Simulation summary

Compound, Space group, Case, Method, Remark, Result
N(CH₃)₃ on the (101) face of Al/Cu-terminated θ-CuAl₂, -, -, r2SCAN+rVV10//rev-vdW-DF2, the same calculation in rev-vdW-DF2 missed its lab check on binding energies, harmonic Gibbs free energy of adsorption at 10 Pa and 200 °C 0.02 eV; harmonic Gibbs free energy of adsorption at 10 Pa and 300 °C 0.27 eV; harmonic Gibbs free energy of adsorption at 10 Pa and 400 °C 0.51 eV
gaseous MgH(OiPr), -, name: hydrido(isopropoxo)magnesium, binary-encounter-Bethe (BEB) theory on G0W0 levels//ωB97X-D3(BJ), this method missed its lab check, maximum total ionisation cross section by electron impact 14.2 Å²
sphalerite (zinc sulfide), -, "complex formed by zinc-site silver and interstitial hydrogen, lowest-energy configuration for each charge state", r2SCAN meta-GGA, the pair may not be bound; not checked against measurements, "defect relaxation volume in charge state -2 at E_F = E_VBM 12.4 Å3; relaxation volume ΔV_rel of the -2 charge state, Fermi energy at the conduction band edge -6.3 Å3; lowest (most negative or least positive) strain derivative of the formation energy among defect orientations, (001) biaxial tension, charge state -2, Fermi level at the valence band maximum -50 meV/%; largest (most positive) strain derivative of the formation energy among defect orientations, (001) biaxial tension, charge state -2, Fermi level at the valence band maximum -47 meV/%; strain derivative of the defect formation energy for uniaxial stress along [110] (tensile strain positive), charge state -2, E_F at the VBM, minimum over defect orientations -39 meV/%; max ∂E_form/∂ε for [110] uniaxial stress, tension positive, maximum taken over orientations, charge state q = -2, ε_F = VBM -9 meV/%"
"aqueous conversion of [Te(C4H3O6)(OH)4]⁻ (octahedral, singlet, ligand bound by 2 alcohol O, protonated at carboxyl O) to [TeO(C4H4O6)(OH)3]⁻ (octahedral, singlet, ligand bound by 2 alcohol O, protonated at carboxyl O ×2)", -, "balanced by liquid water; ligand, in any protonation state: L-tartrate", r2SCAN-D4/SMD//B3LYP-D4 with no outer waters, not checked against measurements, change in standard Gibbs free energy at 25 °C 6.3 kJ mol⁻¹
amorphous In-Ga-O with In:Ga = 2:1, -, "In atom (bonded to 5 O; to 6 O without the defect; 2.17 Å from the defect) at an O vacancy (charge +2; the missing O was bonded to 3 In; nearest metals In at 2.2 Å, In at 2.3 Å, In at 2.5 Å, In at 3.4 Å and In at 3.4 Å)", HSE06 on r2SCAN geometries, "such values missed their lab check, which had only other elements; a learned potential made the glass", indium-115 quadrupolar coupling C_Q -235 MHz
amorphous phase of In-Ga-Zn-O with 1:3:6 cation stoichiometry, -, "O atom (bonded to 1 In, 1 Ga and 1 Zn at 1.84 to 2.10 Å), pristine, quenched model 7", r2SCAN with semicore states, such values missed their lab check; a learned potential made the glass, electric quadrupole coupling constant C_Q of the O-17 nucleus 4.74 MHz
wurtzite GaN, P63mc, "Sc on Ga's site next to Zn on Ga's site, charge 0, spin 1/2, about Cs symmetry, nucleus: N with 3 Ga at 1.95 Å and 1 Zn at 2.22 Å, with the most spin", r2SCAN on HSE06 geometries, -, ¹⁴N quadrupole coupling constant e²qQ/h 2.17 MHz; N↑ − N↓ in the atom's Voronoi cell 0.392 electrons
m-zirconia, -, "complex formed by oxygen-site carbon and oxygen-site chlorine, charge 0, spin 1/2, on the O site with 4 Zr at a mean 2.21 Å and the O site with 3 Zr at a mean 2.09 Å, about C1 symmetry, nucleus: Zr with 5 O at 2.06 to 2.26 Å, 1 C at 2.31 Å and 1 Cl at 2.43 Å, 2.31 Å from the atom with the most spin", DD-PBE0 on HSE06 geometries, this charge is never the stable one, ⁹¹Zr quadrupole coupling constant C_Q -25.0 MHz; N↑ − N↓ in the atom's Voronoi cell 0.039 electrons